First-principles data

crystal	system	functional	remark	band position (harmonic approximation) [cm⁻¹]
α-cristobalite SiO2(101) with 4.9 single silanols per nm²	band of the torsion of OH bonded to Ge (mixed with the torsion of OH bonded to Si; the lower in wavenumber of 2 such; one mode per cell) at the reacting site after the step Ge-O-H* + Hf(NMe2)4 → Ge-O-Hf(NMe2)3* + HNMe2 (earlier: GeCl4 binds at O-H and loses Cl as HCl, then H2O replaces the grafted group's Cl with OH, releasing HCl (three times)), 1.6 nm² cell	PBEsol	such values missed their lab check in r2SCAN+rVV10; the product may have lower forms; less sure, as it couples to atoms that were held	631